{"compound": "HfZrVS6", "system": "Cr_V center in a sheet, 1 in 4", "method": "DFT-r2SCAN", "remark": "doubtful: the moment doesn't fit the electron count, so bands are partly filled on this k-mesh", "net magnetic moment of the simulation cell (spin only) [μB]": 5.153, "largest local magnetic moment (spin contribution) [μB]": 2.817}
{"compound": "zinc-blende GaN", "space_group": "F-43m, no. 216", "system": "Cr_Ga center, 12.5% Cr", "method": "DFT-PBEsol", "net magnetic moment of the simulation cell (spin only) [μB]": 2.984, "largest local magnetic moment (spin contribution) [μB]": 2.312}